Computed values

[PBE] LuPtB [Pnma], wavelength: 633, thickness: 10: chroma √(a*² + b*²) = 2, α_sol (flat surface) = 50 %, visible light transmission (VLT) at 10 nm film thickness = 28 %, energy width of the hyperbolic regime = 0.00 eV, difference in reflectivity between polarization directions at a wavelength of 633 nm = 7 points
[PBEsol] BaTl3Ge [I4mm], wavelength: 532, thickness: 10: chroma √(a*² + b*²) = 6, α_sol (flat surface) = 35 %, visible light transmission (VLT) at 10 nm film thickness = 19 %, energy width of the hyperbolic regime = 0.00 eV, difference in reflectivity between polarization directions at a wavelength of 532 nm = 3 points
[PBEsol] CaCdIn6 [Fm-3m], wavelength: 633, thickness: 10: chroma √(a*² + b*²) = 4, α_sol (flat surface) = 13 %, visible light transmission (VLT) at 10 nm film thickness = 21 %, energy width of the hyperbolic regime = 0.00 eV, difference in reflectivity between polarization directions at a wavelength of 633 nm = 0 points, spectrally averaged (400–700 nm) volume-normalised absorption of a small nanosphere in water = 7.3 μm² per μm³
[PBEsol] Mg4Hg3P2 [P-3m1], wavelength: 532, thickness: 10: chroma √(a*² + b*²) = 3, α_sol (flat surface) = 32 %, visible light transmittance of a 10 nm thick film = 16 %, energy width of the hyperbolic regime = 0.00 eV
[PBE] YRu2 [P6_3/mmc], wavelength: 250, thickness: 10: chroma √(a*² + b*²) = 2, α_sol (flat surface) = 34 %, visible light transmission (VLT) at 10 nm film thickness = 15 %, energy width of the hyperbolic regime = 0.00 eV, difference in reflectivity between polarization directions at a wavelength of 250 nm = 0 points
[r2SCAN+rVV10] Nb4C2PCl2 [R3m], wavelength: 633, thickness: 10: chroma √(a*² + b*²) = 12, α_sol (flat surface) = 47 %, visible light transmittance of a 10 nm thick film = 33 %, energy width of the hyperbolic regime = 0.13 eV
[PBEsol] CaMg6B2 [P3m1], wavelength: 800, thickness: 10: chroma √(a*² + b*²) = 2, α_sol (flat surface) = 15 %, visible light transmission (VLT) at 10 nm film thickness = 32 %, energy width of the hyperbolic regime = 0.00 eV, difference in reflectivity between polarization directions at a wavelength of 800 nm = 5 points
[r2SCAN+rVV10] ReCuAl [P4/nmm], wavelength: 633, thickness: 10: chroma √(a*² + b*²) = 8, α_sol (flat surface) = 49 %, visible light transmission (VLT) at 10 nm film thickness = 26 %, energy width of the hyperbolic regime = 0.00 eV, difference in reflectivity between polarization directions at a wavelength of 633 nm = 9 points
[PBEsol] TaBeB [P-6m2], wavelength: 633, thickness: 10: chroma √(a*² + b*²) = 1, α_sol (flat surface) = 45 %, visible light transmittance of a 10 nm thick film = 21 %, energy width of the hyperbolic regime = 0.00 eV
[PBEsol] Mg2TiNiH4 [P4/mmm], wavelength: 1064, thickness: 10: chroma √(a*² + b*²) = 7, α_sol (flat surface) = 42 %, visible light transmission (VLT) at 10 nm film thickness = 35 %, energy width of the hyperbolic regime = 0.00 eV, difference in reflectivity between polarization directions at a wavelength of 1064 nm = 4 points
[PBEsol] Sc4GeSi3 [Pmm2], wavelength: 633, thickness: 10: chroma √(a*² + b*²) = 3, α_sol (flat surface) = 50 %, visible light transmission (VLT) at 10 nm film thickness = 27 %, energy width of the hyperbolic regime = 0.34 eV, difference in reflectivity between polarization directions at a wavelength of 633 nm = 5 points, spectrally averaged (400–700 nm) volume-normalised absorption of a small nanosphere in water = 12.3 μm² per μm³
[r2SCAN] L10 NiZn [P4/mmm], wavelength: 633, thickness: 10: chroma √(a*² + b*²) = 17, α_sol (flat surface) = 39 %, visible light transmission (VLT) at 10 nm film thickness = 38 %, energy width of the hyperbolic regime = 0.00 eV, difference in reflectivity between polarization directions at a wavelength of 633 nm = 9 points, spectrally averaged (400–700 nm) volume-normalised absorption of a small nanosphere in water = 24.1 μm² per μm³
[PBEsol] BaTh3P4 [Pm-3m], wavelength: 633, thickness: 10: chroma √(a*² + b*²) = 2, α_sol (flat surface) = 62 %, visible light transmission (VLT) at 10 nm film thickness = 44 %, energy width of the hyperbolic regime = 0.00 eV, difference in reflectivity between polarization directions at a wavelength of 633 nm = 0 points
[r2SCAN] Ta3Ga [Pm-3n], wavelength: 633, thickness: 10: chroma √(a*² + b*²) = 4, α_sol (flat surface) = 39 %, visible light transmittance of a 10 nm thick film = 16 %, energy width of the hyperbolic regime = 0.00 eV
[PBE] ZrSiTe [P4/nmm], wavelength: 633, thickness: 10: chroma √(a*² + b*²) = 4, α_sol (flat surface) = 57 %, visible light transmittance of a 10 nm thick film = 31 %, energy width of the hyperbolic regime = 0.29 eV
[PBE] CaMg2Cd2 [P4/mbm], wavelength: 633, thickness: 10: chroma √(a*² + b*²) = 7, α_sol (flat surface) = 19 %, visible light transmission (VLT) at 10 nm film thickness = 35 %, energy width of the hyperbolic regime = 0.00 eV, difference in reflectivity between polarization directions at a wavelength of 633 nm = 5 points
[PBE] Na2PtIn [F-43m], wavelength: 633, thickness: 10: chroma √(a*² + b*²) = 15, α_sol (flat surface) = 33 %, visible light transmission (VLT) at 10 nm film thickness = 49 %, energy width of the hyperbolic regime = 0.00 eV, difference in reflectivity between polarization directions at a wavelength of 633 nm = 0 points, spectrally averaged (400–700 nm) volume-normalised absorption of a small nanosphere in water = 31.8 μm² per μm³
[r2SCAN] Li2PdPt [P-6m2], wavelength: 633, thickness: 10: chroma √(a*² + b*²) = 2, α_sol (flat surface) = 37 %, visible light transmission (VLT) at 10 nm film thickness = 51 %, energy width of the hyperbolic regime = 1.49 eV, difference in reflectivity between polarization directions at a wavelength of 633 nm = 49 points
[r2SCAN] Li5Pt2P2 [R-3m], wavelength: 633, thickness: 10: chroma √(a*² + b*²) = 17, α_sol (flat surface) = 49 %, visible light transmission (VLT) at 10 nm film thickness = 49 %, energy width of the hyperbolic regime = 0.41 eV, difference in reflectivity between polarization directions at a wavelength of 633 nm = 33 points
[PBEsol] Y2MgTe2 [P4/nmm], wavelength: 633, thickness: 10: chroma √(a*² + b*²) = 13, α_sol (flat surface) = 48 %, visible light transmission (VLT) at 10 nm film thickness = 39 %, energy width of the hyperbolic regime = 0.33 eV, difference in reflectivity between polarization directions at a wavelength of 633 nm = 2 points
[PBEsol] CsPd5CdS2 [P4/mmm], wavelength: 633, thickness: 10: chroma √(a*² + b*²) = 14, α_sol (flat surface) = 46 %, visible light transmission (VLT) at 10 nm film thickness = 32 %, energy width of the hyperbolic regime = 0.00 eV, difference in reflectivity between polarization directions at a wavelength of 633 nm = 24 points
[r2SCAN] LuTe3 [Cmcm], wavelength: 633, thickness: 10: chroma √(a*² + b*²) = 29, α_sol (flat surface) = 41 %, visible light transmission (VLT) at 10 nm film thickness = 71 %, energy width of the hyperbolic regime = 2.01 eV, difference in reflectivity between polarization directions at a wavelength of 633 nm = 57 points
[r2SCAN] Zr3Pt [Pm-3n], wavelength: 633, thickness: 10: chroma √(a*² + b*²) = 1, α_sol (flat surface) = 33 %, visible light transmission (VLT) at 10 nm film thickness = 14 %, energy width of the hyperbolic regime = 0.00 eV, difference in reflectivity between polarization directions at a wavelength of 633 nm = 0 points, spectrally averaged (400–700 nm) volume-normalised absorption of a small nanosphere in water = 13.1 μm² per μm³
[PBEsol] SrSb2 [Fd-3m], wavelength: 532, thickness: 10: chroma √(a*² + b*²) = 15, α_sol (flat surface) = 24 %, visible light transmission (VLT) at 10 nm film thickness = 37 %, energy width of the hyperbolic regime = 0.00 eV, difference in reflectivity between polarization directions at a wavelength of 532 nm = 0 points